MACE-MPA-0 (machine-learned potential) gives Li2HSbS4 (No. 1) a shear modulus (VRH average) of 9.74 GPa, a Young's modulus (Voigt–Reuss–Hill average) of 24.42 GPa, a Voigt-Reuss-Hill Poisson ratio ν_VRH of 0.253, a longitudinal sound velocity vl (polycrystalline) of 3.456 km/s, a transverse sound velocity vt of the polycrystalline aggregate of 1.986 km/s and a Debye temperature derived from elastic moduli of 233.4 K.
SevenNet-l3i5 (machine-learned potential) gives CoTa8 (No. 139) a shear modulus (VRH average) of 39.33 GPa, a Young's modulus (Voigt–Reuss–Hill average) of 110.9 GPa, an elastic stiffness c11 of 254.9 GPa, an elastic stiffness c12 of 184.7 GPa, an elastic stiffness c13 of 179.5 GPa and an elastic stiffness c33 of 251.5 GPa.
MACE-MPA-0 (machine-learned potential) gives Sn4MgTe5 (No. 87) a shear modulus (VRH average) of 19.85 GPa, a Young's modulus (Voigt–Reuss–Hill average) of 50.15 GPa, an elastic stiffness c11 of 77.96 GPa, an elastic stiffness c12 of 17.76 GPa, an elastic stiffness c13 of 9.92 GPa and an elastic stiffness c33 of 86.50 GPa.
MACE-MPA-0 (machine-learned potential) gives Ta2AlTiO8 (No. 3) a shear modulus (VRH average) of 77.01 GPa, a Young's modulus (Voigt–Reuss–Hill average) of 203.5 GPa, a Voigt-Reuss-Hill Poisson ratio ν_VRH of 0.321, a longitudinal sound velocity vl (polycrystalline) of 6.348 km/s, a transverse sound velocity vt of the polycrystalline aggregate of 3.258 km/s and a Debye temperature derived from elastic moduli of 491.9 K.
SevenNet-l3i5 (machine-learned potential) predicts that BiCdIn3 (No. 11) (remark: doubtful: it relaxed to a cell whose proportions differ from the given one's by over 8%) has a shear modulus (VRH average) of 3.83 GPa, a Young's modulus (Voigt–Reuss–Hill average) of 11.04 GPa, a Voigt-Reuss-Hill Poisson ratio ν_VRH of 0.441, a longitudinal sound velocity vl (polycrystalline) of 2.169 km/s, a transverse sound velocity vt of the polycrystalline aggregate of 0.704 km/s and a Debye temperature derived from elastic moduli of 78.01 K.
r²SCAN gives B3AlSb3As (No. 25) a shear modulus (VRH average) of 69.57 GPa, a Young's modulus (Voigt–Reuss–Hill average) of 167.1 GPa, a Voigt-Reuss-Hill Poisson ratio ν_VRH of 0.201, a Vickers hardness (empirical model) of 10.51 GPa, a longitudinal sound velocity vl (polycrystalline) of 5.906 km/s and a transverse sound velocity vt of the polycrystalline aggregate of 3.614 km/s.
LDA gives gamma-H4NI a shear modulus (VRH average) of 9.05 GPa, a Young's modulus (Voigt–Reuss–Hill average) of 22.54 GPa, an elastic stiffness c11 of 28.40 GPa, an elastic stiffness c12 of 15.75 GPa and an elastic stiffness c13 of 6.03 GPa.
PET-MAD-S 1.6 (machine-learned potential) gives vacancy-ordered double perovskite Rb2SeBr6 (Fm-3m) a shear modulus (VRH average) of 5.99 GPa, a Young's modulus (Voigt–Reuss–Hill average) of 15.56 GPa, an elastic stiffness c11 of 17.25 GPa, an elastic stiffness c12 of 10.76 GPa, an elastic stiffness c44 of 9.02 GPa and a Voigt-Reuss-Hill Poisson ratio ν_VRH of 0.299.
SevenNet-0 (machine-learned potential) predicts that Cr2Ir3Cu (P4/mmm) has a shear modulus (VRH average) of 56.71 GPa, a Young's modulus (Voigt–Reuss–Hill average) of 157.4 GPa, an elastic stiffness c11 of 359.9 GPa, an elastic stiffness c12 of 187.1 GPa, an elastic stiffness c13 of 216.3 GPa and an elastic stiffness c33 of 225.1 GPa.
PET-MAD-S 1.6 (machine-learned potential) predicts that Au2SbSe (R-3m) has a shear modulus (VRH average) of 17.49 GPa, a Young's modulus (Voigt–Reuss–Hill average) of 49.27 GPa, an elastic stiffness c11 of 112.9 GPa, an elastic stiffness c12 of 68.42 GPa, an elastic stiffness c13 of 84.77 GPa and an elastic stiffness c33 of 108.8 GPa.
MACE-MPA-0 (machine-learned potential) gives NiCu3Al3 (R3m) a shear modulus (VRH average) of 43.51 GPa, a Young's modulus (Voigt–Reuss–Hill average) of 116.2 GPa, an elastic stiffness c11 of 162.1 GPa, an elastic stiffness c12 of 91.71 GPa, an elastic stiffness c13 of 83.96 GPa and an elastic stiffness c33 of 224.4 GPa.
PET-OMat-S (machine-learned potential) predicts that Al2Cu3Y (No. 65) has a shear modulus (VRH average) of 56.33 GPa, a Young's modulus (Voigt–Reuss–Hill average) of 142.0 GPa, a Voigt-Reuss-Hill Poisson ratio ν_VRH of 0.260, a longitudinal sound velocity vl (polycrystalline) of 5.477 km/s, a transverse sound velocity vt of the polycrystalline aggregate of 3.118 km/s and a Debye temperature derived from elastic moduli of 410.1 K.